Q: What does DFT-HSE06 give for the Pt–N complex (Pt_Si–N_Si) in Si-I (charge 0, spin 1/2, about C1 symmetry, nucleus: Si with 4 Si at 2.35 to 2.37 Å, 5.96 Å from the atom with the most spin) (remark: this charge is never the stable one)?
A: The Voronoi spin population of the atom is 0.025 electrons, the s-projected spin magnetization within the atom's PAW sphere is 0.003 electrons, the p-orbital spin population in the atom's PAW sphere is 0.010 electrons and the d contribution to the site's PAW-sphere spin magnetisation is 0.001 electrons.